Computed values

Crystal & System & Theory & Remark & Apsis of the collision at 1000 eV [angstrom] & Apsis of the collision at 3000 eV [angstrom] \\
\hline
isolated Tc⁰–In⁰ atom pair & lowest electronic state found, head-on collision, by centre-of-mass energy & scalar-relativistic LDA & not checked against measurements & 0.699 & 0.501 \\
isolated He⁰–S⁰ atom pair & lowest electronic state found, head-on collision, by centre-of-mass energy & scalar-relativistic MP2 & not checked against measurements & 0.1762 & 0.0893 \\